Crystal & Space group & Case & Method & Remark & Result \\
\hline
TiMnAl$_{2}$ (1 1 0) surface & P4/mmm & 7.8 Å thick film & r2SCAN meta-GGA & - & density of states N(E) averaged over approximately E$_{F}$ ± 0.2 eV 0.636 states/eV per atom; spin polarization near E$_{F}$ -16.79 %; largest on-site spin moment 3.924 μB \\
V$_{2}$CoNi$_{5}$ & I4/mmm & - & PBEsol+DMFT & - & maximum dynamically screened moment of a d shell in the paramagnetic state 0.593 μB; instantaneous d-shell moment (maximum over sites) 1.952 μB; quasiparticle mass enhancement 1.530 \\
Pt$_{2}$CuAl & P4/mmm & Ca$_{Pt}$, 1 out of 16 & GGA-PBEsol & - & density of states N(E) averaged over approximately E$_{F}$ ± 0.4 eV 0.251 states/eV per atom \\
CrNi$_{4}$ (1 0 1) surface & I4/m & 8.7 Å thick film & optB88-vdW & - & workfunction 4.37 eV \\
HfTiInN & P$\bar{3}$m1 & - & GGA-PBEsol & - & bulk elastic modulus 152 GPa \\
HfTi3C2 & P63/mmc & neutral N interstitial, 48-atom cell & vdW-DF3-opt1 & - & density of states N(E) averaged over approximately E$_{F}$ ± 0.4 eV 0.597 states/eV per atom \\
rock-salt HfC & Fm-3m & Sn substituting for Hf, 1 in 16 & PET-OMat-S (machine-learned potential) & - & substitution energy 5.81 eV \\
BaMgAsF & - & (100)-oriented film, around 11 Å in thickness, indices relative to the ordered structure's axes, outermost As exchanged for Sb & HSE06 hybrid DFT & - & electron affinity 2.51 eV \\
Zr$_{3}$NbCo$_{8}$ & R3m & - & r2SCAN+rVV10 & - & formation energy per atom -0.11 eV atom⁻¹ \\
ordered TiSi$_{0.5}$Ge$_{1.5}$ & C222 & V$_{Si}^{0}$, supercell size: 36 atoms & r2SCAN meta-GGA & - & density of states N(E) averaged over approximately E$_{F}$ ± 0.4 eV 0.445 states/eV per atom \\
CoCuAl$_{2}$ & Fm$\bar{3}$m & - & MVS & - & density of states N(E) averaged over approximately E$_{F}$ ± 0.2 eV 0.519 states/eV per atom; avg. Fermi velocity v$_{F}$ 5.456 10⁵ m/s \\
Pt2Ge & P31m & Ru substituting for Pt (11-fold site), 1 in 18 & HSE06 hybrid DFT & doubtful: it includes the strain energy of another functional's geometry & substitution energy 1.32 eV \\
RaFeTeO$_{6}$ & P312 & Fe$_{i}^{0}$, supercell size: 27 atoms & GGA-PBEsol & - & total spin magnetic moment of the cell 8.015 μB; largest on-site spin moment 3.137 μB \\
β-Mn-type Mo$_{3}$Al$_{2}$C & - & Hg$_{Al}$, 1 out of 8 & GGA-PBEsol & - & density of states N(E) averaged over approximately E$_{F}$ ± 0.4 eV 0.632 states/eV per atom \\
ordered CdSe$_{0.4}$Te$_{0.6}$ (1 0 0) surface & Imm2 & 9.0 Å thick film & PBEsol+D3(BJ) & - & valence band maximum below the vacuum level 5.50 eV \\
Ru$_{2}$RhAl$_{3}$ & P$\bar{3}$m1 & - & mBEEF & - & density of states N(E) averaged over approximately E$_{F}$ ± 0.2 eV 0.462 states/eV per atom \\
Zr4RuN2 & Cmcm & Ti substituting for Zr (next to 2 N and 2 Ru), 1 in 16 & HSE06 hybrid DFT & - & substitution energy 0.30 eV \\
CaRhAl11 & P-1 & neutral Al vacancy (next to 9 Al, 2 Ca and 1 Rh), 26-atom cell & r2SCAN meta-GGA & - & density of states N(E) averaged over approximately E$_{F}$ ± 0.4 eV 0.350 states/eV per atom \\
ordered V$_{3}$Sn$_{0.5}$Ge$_{0.5}$ & Pm$\bar{3}$ & Si$_{Ge}$, 1 out of 4 & r2SCAN+D3(BJ) & - & substitution energy -0.49 eV \\
Lu$_{2}$MoO$_{6}$ & I$\bar{4}$2m & - & GGA-PBEsol & - & ε$_{s}$ 12.0 \\
Li$_{2}$AuSn$_{2}$ (0 0 1) surface & I4$_{1}$/amd & 19.6 Å thick film & r2SCAN+SOC & doubtful: it includes the strain energy of another functional's geometry & surface energy 0.96 J m⁻² \\
ZrTiAg & P4/nmm & (001) surface, 9.3 Å film & HSE06 hybrid DFT & - & computed bandgap energy 0.00 eV \\
LuTi$_{2}$Ir$_{2}$ & Fmmm & - & GGA-PBEsol & - & elastic Debye temperature θ$_{D}$ 224.6 K \\
AgSnBi (11$\bar{2}$0) surface & R$\bar{3}$m & 9.0 Å thick film & r2SCAN+SOC & - & workfunction 4.42 eV \\
LaIrRhO$_{6}$ & P312 & - & GGA-PBEsol & not the ground state & total magnetic moment per atom 0.30 μ_B/atom \\
NaLi2InF6 & R3 & neutral Li-on-Na antisite, 40-atom cell, from the pure elements & r2SCAN+D3(BJ) & - & formation energy E$_{f}$ -0.08 eV \\
Sc$_{5}$Ir$_{6}$Sn & C2/m & - & r2SCAN meta-GGA & - & unit cell dimension a 8.039 Å; cell length b 13.36 Å; c-axis lattice parameter 4.453 Å \\
Au$_{3}$In$_{2}$Bi$_{2}$ (0 0 1) surface & C2/m & 17.2 Å thick film & r2SCAN meta-GGA & - & density of states N(E) averaged over approximately E$_{F}$ ± 0.2 eV 0.344 states/eV per atom \\
magnesium aluminate & I4$_{1}$/amd & As$_{Mg}$, 1 out of 4 & r2SCAN meta-GGA & - & unit cell dimension a 5.774 Å; c-axis lattice parameter 8.188 Å; average nearest-neighbor distance at the 4-coordinate dopant site 2.123 Å; ΔV$_{atom}$/V$_{atom}$ 3.572 % \\
scheelite-type BaMoO4 & I41/a & Rh substituting for Mo, 1 in 4 & r2SCAN meta-GGA & - & total spin magnetic moment of the cell 1 μB; largest on-site spin moment 0.387 μB \\
BaPd$_{2}$Al$_{3}$ & P6/mmm & - & SCAN+rVV10 & - & density of states N(E) averaged over approximately E$_{F}$ ± 0.4 eV 0.601 states/eV per atom \\
Ba3Cu4P4 & P-3m1 & neutral P vacancy (4-fold site), 33-atom cell, from the pure elements & PET-OMAD-S (machine-learned potential) & - & formation energy E$_{f}$ 0.69 eV \\